| Formula | Symmetry | Method | Result |
|---|---|---|---|
| BiLaSe2Th | Pnma, no. 62 | r2SCAN+rVV10 | density 8.32 g/cm³; energy above competing phases 87 meV/atom; cohesive energy 5.41 eV/atom; states at Fermi level 0.19 per eV per atom |
| CrFeP | Pnma, no. 62 | r²SCAN | density 6.71 g/cm³; energy above competing phases -130 meV/atom; cohesive energy 4.36 eV/atom |
| Co2Mn2O3S | C2, no. 5 | r²SCAN | density 4.74 g/cm³; energy above competing phases 124 meV/atom; cohesive energy 4.74 eV/atom |
| FeNa2S2 | Ibam, no. 72 | PBE | density 2.66 g/cm³; energy above competing phases 25 meV/atom; cohesive energy 3.47 eV/atom |
| MnNiO6Tc2 | R3, no. 146 | r2SCAN+U | density 6.17 g/cm³; energy above competing phases 19 meV/atom |
| AlF4Na | Cmcm, no. 63 | r2SCAN+rVV10 | density 2.80 g/cm³; energy above competing phases 80 meV/atom; cohesive energy 4.97 eV/atom |
| C2NU4 | R-3m, no. 166 | r²SCAN | density 14.68 g/cm³; cohesive energy 6.47 eV/atom; states at Fermi level 1.607 per eV per atom |
| Sc2OsCu | Fm-3m | r²SCAN | density 8.61 g/cm³; cohesive energy 5.44 eV/atom; states at Fermi level 0.58 per eV per atom |
| CrI6Mo | R3, no. 146 | r2SCAN+rVV10 | density 5.40 g/cm³; energy above competing phases 1 meV/atom; cohesive energy 2.82 eV/atom |
| Ba4Fe3O12Ti | Im-3, no. 204 | r²SCAN | density 6.35 g/cm³; cohesive energy 5.54 eV/atom |
| Ba5C2O10Sr | P1, no. 1 | r²SCAN | density 5.80 g/cm³; cohesive energy 5.63 eV/atom |
| Cr2I12Mn3 | R-3, no. 148 | r2SCAN+U+rVV10 | density 5.33 g/cm³; energy above competing phases 124 meV/atom |